First-principles data

At the r2SCAN+rVV10 level, a substrate-free ZrO$_{2}$ film 8 cation layers thick, cut parallel to the (112) plane of the tetragonal P42/nmc crystal (reference cell for hkl: 3.6 × 3.6 × 5.2 Å, O → NH substitutions per face: 3 per 37 Å²) (remark: not checked against measurements) shows a separation of cation layers 1 and 2 (layer 1 outermost, mean of the two faces) of 1.557 Å, a separation of cation layers 2 and 3 (layer 1 outermost, mean of the two faces) of 1.904 Å, a separation of cation layers 3 and 4 (layer 1 outermost, mean of the two faces) of 1.830 Å and a separation of cation layers 4 and 5 (layer 1 outermost, mean of the two faces) of 1.804 Å.

According to r2SCAN+rVV10, an unsupported (011) nanosheet comprising 12 cationic layers of orthorhombic Pca21-HfO$_{2}$ (polar c axis, 37 Å² surface cell with 3 H$_{2}$O adsorbed per face and 1 H⁺ moved from the P+ face to the P− face) (remark: not checked against measurements) has a cation layer 1–2 spacing (numbering from the +P face) of 1.669 Å, a cation layer 2–3 spacing (numbering from the +P face) of 1.826 Å, a cation layer 3–4 spacing (numbering from the +P face) of 1.759 Å, a cation layer 4–5 spacing (numbering from the +P face) of 1.782 Å, a cation layer 5–6 spacing (numbering from the +P face) of 1.771 Å and a cation layer 6–7 spacing (numbering from the +P face) of 1.779 Å.

According to r2SCAN+rVV10, a substrate-free Hf$_{0.5}$Zr$_{0.5}$O$_{2}$ film 6 cation layers thick, cut parallel to the (110) plane of the tetragonal P42/nmc crystal (indexed using lattice parameters 3.6, 3.6 and 5.2 Å, Hf planes alternating with Zr planes, 2 exchange(s) of type O → 2 F per 26 Å² on each of the two surfaces) (remark: not checked against measurements; it may have no barrier to the lower form; only metastable) has a separation of cation layers 1 and 2 (layer 1 outermost, mean of the two faces) of 2.671 Å, a separation of cation layers 2 and 3 (layer 1 outermost, mean of the two faces) of 2.488 Å and a separation of cation layers 3 and 4 (layer 1 outermost, mean of the two faces) of 2.540 Å.